Computed values

With HSE06, we obtain for a complex of a Li-for-Ga substitution and the F interstitial (Li$_\text{Ga}$–F$_\text{i}$) in gallium mononitride (charge -2, spin 1/2, about Cs symmetry, nucleus: Ga with 4 N at 1.88 to 1.97 Å, 1.88 Å from the atom with the most spin) a ⁶⁹Ga nuclear quadrupole coupling eQV_zz/h of 20.0 MHz, an electric field gradient asymmetry parameter of 0.35, an atomic spin population (Voronoi partitioning) of -0.003 electrons, a l = 0 projected spin population in the atom's PAW sphere of -0.006 electrons, a local p-channel spin population (PAW-sphere projection) of -0.010 electrons and a d-projected spin magnetization within the atom's PAW sphere of 0.011 electrons.